At the PBE level, Ru_Al in A15 AlMo₃ (on 1 of 8 sublattice sites) shows a cell length a of 4.974 Å, an avg. dopant–NN distance (12 neighbors) of 2.778 Å and a change in cell volume per atom of 0.213 %. At the r2SCAN level, zinc-blende tin carbide shows a cell length a of 5.051 Å, a crystallographic density Dx of 6.737 g/cm³, a mean nearest-neighbour (NN) spacing of 2.187 Å and an avg. distance from Sn to its 4 NNs of 2.187 Å. According to PBE, Cu_Zn (site 1 of 2) in ordered Mg₀.₂₅Cd₀.₂₅Zn₀.₅O in Pm, monoclinic (dopant: Cu, 25%) has a cell length a of 5.415 Å, a b-axis length of 3.355 Å, a lattice parameter c of 5.888 Å, an avg. dopant–NN distance (4 neighbors) of 2.042 Å and a change in cell volume per atom of -0.347 %. At the PBE level, Sb_Te in ordered CdSe₀.₅Te₀.₅ in P3m1, trigonal (on 1 of 9 sublattice sites) shows a cell length a of 4.517 Å, a lattice parameter c of 7.471 Å, an avg. dopant–NN distance (4 neighbors) of 2.782 Å and a change in cell volume per atom of -0.231 %. According to PBEsol, Sn_Ti in MoTiN₂ in P-6m2, hexagonal (on 1 of 9 sublattice sites) has a cell length a of 2.875 Å, a lattice parameter c of 5.468 Å, an avg. dopant–NN distance (6 neighbors) of 2.301 Å and a change in cell volume per atom of 2.676 %. At the PBE level, Mo₃NbTa in R3m, rhombohedral shows a cell length a of 4.538 Å, a lattice parameter c of 14.02 Å, a crystallographic density Dx of 11.20 g/cm³, a mean nearest-neighbour (NN) spacing of 2.754 Å and a separation of the closest pair of atoms of 2.745 Å. At the PBE level, Mo₃TiN₂ in Imm2, orthorhombic shows a cell length a of 4.245 Å, a b-axis length of 4.263 Å and a lattice parameter c of 7.978 Å. At the PBEsol level, Al_Ge in PbBaGe₂O₆ in P4/mmm, tetragonal (dopant: Al, 25%) shows a cell length a of 5.471 Å, a lattice parameter c of 3.879 Å, an avg. dopant–NN distance (6 neighbors) of 1.963 Å and a change in cell volume per atom of -0.657 %. At the PBEsol level, ordered Ba₂MgInSi₁.₅Ge₀.₅ in Fmm2, orthorhombic shows a cell length a of 9.142 Å, a b-axis length of 9.878 Å and a lattice parameter c of 15.83 Å. At the PBEsol level, N_O (4-fold site) in ordered Sn₀.₅Si₀.₅O₂ in P-42₁m, tetragonal (dopant: N, 12.5%) shows a cell length a of 4.489 Å, a lattice parameter c of 6.000 Å, an avg. dopant–NN distance (4 neighbors) of 2.069 Å and a change in cell volume per atom of 1.697 %. According to PBEsol, CrMoC₂ in P6₃/mmc, hexagonal has a cell length a of 2.795 Å and a lattice parameter c of 10.87 Å. According to PBEsol, Ga_Si (site 2 of 7) in 21R-silicon carbide (dopant: Ga, 14.3%) has a cell length a of 3.090 Å, a lattice parameter c of 53.91 Å, an avg. dopant–NN distance (4 neighbors) of 1.999 Å and a change in cell volume per atom of 2.515 %.